DFT results

compound; theory; remark; minimum adsorbate–surface Sc–Al distance [angstrom]; shortest Sc(adsorbate)–Sc(surface) bond length [angstrom]; minimum adsorbate–surface C–Al distance [angstrom]; minimum adsorbate–surface C–Sc distance [angstrom]; minimum adsorbate–surface H–Sc distance [angstrom]; length of the longest Sc-C bond within the adsorbed species [angstrom]
Sc(CH3)Cp2 adsorbed on Al/Sc-terminated Al3Sc(111); rev-vdW-DF2; some starts fell apart, so it may be short-lived; 2.75; 3.68; 2.21; 2.54; 2.23; 2.81